| compound | case | theory | remark | result |
|---|---|---|---|---|
| amorphous InGaZnO4 of low density (5.53 g/cm³) | H atom (of a hydroxyl; nearest O at 0.967 and 2.50 Å; its O has Zn at 2.05 Å (which has 4 O), In at 2.12 Å (5 O)) at interstitial H (charge +1; as a hydroxyl; nearest metals In at 2.5 Å, Zn at 2.6 Å, Zn at 2.8 Å, Ga at 2.9 Å and Zn at 3.2 Å) | HSE06 on r²SCAN geometries | such values missed their lab check, which had only other elements; a learned potential made the glass | ²H QCC (C_Q) 0.305 MHz; quadrupolar asymmetry parameter η$_Q$ 0.04 |
| OH-terminated amorphous SiO$_2$ (4.1 OH nm⁻²) | bis(cyclopentadienyl)ruthenium adsorbed on a full inhibitor layer of bis(dimethylamino)dimethylsilane (bound by SiMe2(NMe2)2 + H* → SiC4H12N* + C2H7N; 2.1 per nm²), 1.45 nm² surface unit cell | transition-state theory on optB88-vdW//r²SCAN+rVV10 | not checked against measurements; one patch of a glass that a learned potential made; the slab has a lower form; with estimated vibrations | Arrhenius E$_{des}$ for intact molecular desorption at 250 °C 0.87 eV; log10 of the molecular desorption rate constant in s⁻¹ at 150 °C 5.9; log10 of the molecular desorption rate constant in s⁻¹ at 250 °C 7.9; log10 of the molecular desorption rate constant in s⁻¹ at 350 °C 9.2 |
| bare (0001) face of ruthenium | reaction [C4H9S]* + AlCl3 → Cl* + [C4H9S]AlCl2* at a full inhibitor layer of butanethiol (bound by BuSH → C4H9S* + ½ H2; 5.7 per nm²), less one molecule per cell,, 1.57 nm² surface unit cell | rev-vdW-DF2//r²SCAN+rVV10 | not checked against measurements | reaction energy from the separated reactants to the adsorbed products -1.35 eV |